DFT results

We ran r2SCAN on rhombohedral Ba<sub>2</sub>HfO<sub>6</sub>Pu (R-3) and found that its m<sub>n</sub>* parallel to the (001) plane is 40 m_e.
When orthorhombic BaCrCuS<sub>3</sub> (Cmcm) is calculated with r2SCAN, the electron effective mass along [001] is 0.36 m_e, the m<sub>e</sub>*[100] is 2.2 m_e and the electron effective mass along [010] is 13 m_e.
We ran r2SCAN on monoclinic Ag<sub>2</sub>F<sub>8</sub>SnSr (P2/m) and found that its m<sub>e</sub>* (5° from c*) is 0.52 m_e, its electron effective mass along [010] is 0.57 m_e and its conduction-band effective mass at 5° from the a axis is 0.61 m_e.
We ran r2SCAN on orthorhombic BaClO<sub>3</sub>V (Pnma) and found that its electron effective mass along [010] is 1.9 m_e, its m<sub>e</sub>*[100] is 6.2 m_e and its electron effective mass along [001] is 9.7 m_e.